rev-vdW-DF2 run on solid Mn(C5H4tBu)2, molecular crystal, space group P21/c, Z = 2 in the primitive cell finished: lowest non-acoustic phonon frequency at the Gamma point = 31 cm⁻¹
rev-vdW-DF2 run on solid Os(C6H8)(C6H6) (C6H8 has SMILES C1=CCCC=C1), molecular crystal, space group P212121, Z = 4 per primitive cell, hypothetical packing taken from the Ru analogue finished: lowest non-acoustic phonon frequency at the Gamma point = 27 cm⁻¹